When an O atom (bonded to 1 In and 3 Zn; 3.30 Å from the defect) at an O vacancy (charge 0; the missing O was bonded to 2 In and 3 Zn; nearest metals Zn at 2.0 Å, In at 2.0 Å, Zn at 2.1 Å, In at 2.2 Å and Zn at 2.5 Å) in a-In-Zn-O (cation ratio In:Zn = 1:2) is calculated with DFT (r2SCAN) (remark: such values missed their lab check; a learned potential made the glass; it may ionize in a larger cell), the NQCC C_Q for ¹⁷O is 4.12 MHz and the asymmetry ηQ of the quadrupole coupling tensor is 0.34.
When an O atom (neighbours In at 2.07 Å (which has 5 O), Zn at 2.08 Å (4 O), In at 2.12 Å (5 O); 2.0 Å from the defect) at an O vacancy holding one H (charge -1; as H on metal; the missing O was bonded to 3 In and 1 Zn; nearest metals Zn at 1.5 Å, Zn at 1.7 Å, Zn at 1.8 Å, Zn at 2.4 Å and Zn at 3.2 Å) in non-crystalline InGaZnO₄ is calculated with HSE06 on r²SCAN geometries (remark: such values missed their lab check; a learned potential made the glass; metals trap two of the electrons, and in HSE06 such forms are almost never as stable as charge +1; includes a lasting rearrangement of the glass; the sign means little, as η is near 1), the NQCC C_Q for ¹⁷O is -2.46 MHz and the asymmetry ηQ of the quadrupole coupling tensor is 0.92.
We ran DFT (r2SCAN) on an O atom (bonded to 1 In and 2 Ga; 3.08 Å from the defect) at interstitial H (charge -1; as H on metal; nearest metals Zn at 1.7 Å, Ga at 1.9 Å, Ga at 2.5 Å, Ga at 2.8 Å and Zn at 3.1 Å) in amorphous oxide with a metal composition of In:Ga:Zn = 1:2:1 (remark: such values missed their lab check; a learned potential made the glass; usually not the lowest form at this charge; includes a lasting rearrangement of the glass) and found that its NQCC C_Q for ¹⁷O is 5.61 MHz and its asymmetry ηQ of the quadrupole coupling tensor is 0.29.
We ran HSE06 on r²SCAN geometries on an O atom (bonded to 2 In and 1 Ga; 3.06 Å from the defect) at interstitial H (charge -1; as a hydroxyl; nearest metals Ga at 2.4 Å, In at 2.6 Å, In at 2.7 Å, Ga at 2.8 Å and Ga at 2.9 Å) in a-In-Ga-O (cation ratio In:Ga = 1:1) (remark: such values missed their lab check; a learned potential made the glass; the structure isn't a minimum in HSE06; metals trap two of the electrons, and in HSE06 such forms are almost never as stable as charge +1; includes a lasting rearrangement of the glass) and found that its NQCC C_Q for ¹⁷O is 5.30 MHz.
We ran LAK on r²SCAN geometries on an O atom (neighbours Zn at 1.99 Å (which has 4 O), In at 2.07 Å (4 O), In at 2.10 Å (6 O), Zn at 2.47 Å (4 O); 2.62 Å from the defect) at interstitial H (charge -1; as H on metal; nearest metals Zn at 1.7 Å, In at 2.0 Å, Zn at 2.4 Å, Ga at 3.2 Å and In at 3.2 Å) in amorphous oxide with a metal composition of In:Ga:Zn = 4:2:3 (remark: such values missed their lab check; a learned potential made the glass; usually not the lowest form at this charge) and found that its NQCC C_Q for ¹⁷O is 4.83 MHz and its asymmetry ηQ of the quadrupole coupling tensor is 0.20.
We ran HSE06 on r²SCAN geometries on an O atom (bonded to 2 Ga and 1 Zn; 2.98 Å from the defect) at interstitial H (charge +1; as a hydroxyl; nearest metals Ga at 2.4 Å, Zn at 2.4 Å, Ga at 2.6 Å, Ga at 3.1 Å and Ga at 3.2 Å) in a-Ga-Zn-O (cation ratio Ga:Zn = 5:1) (remark: such values missed their lab check; a learned potential made the glass; the sign means little, as η is near 1) and found that its NQCC C_Q for ¹⁷O is -5.19 MHz.
When an O atom (bonded to 2 In and 1 Ga at 1.83 to 2.17 Å) (the higher in coupling of 2 such) in a-In-Ga-O (cation ratio In:Ga = 3:1) (non-defective cell, melt-quench realization 2) is calculated with DFT (r2SCAN) (remark: such values missed their lab check; a learned potential made the glass), the NQCC C_Q for ¹⁷O is 5.55 MHz and the asymmetry ηQ of the quadrupole coupling tensor is 0.24.
When an O atom (bonded to 2 In and 2 Zn; 2.98 Å from the defect) at interstitial H (charge -1; as a hydroxyl; nearest metals Zn at 2.3 Å, In at 2.5 Å, In at 2.6 Å, In at 2.6 Å and In at 2.8 Å) in amorphous oxide with a metal composition of In:Ga:Zn = 4:1:1 is calculated with LAK on r²SCAN geometries (remark: such values missed their lab check; a learned potential made the glass; it may ionize in a larger cell; metals trap two of the electrons, and in HSE06 such forms are almost never as stable as charge +1), the NQCC C_Q for ¹⁷O is 1.86 MHz.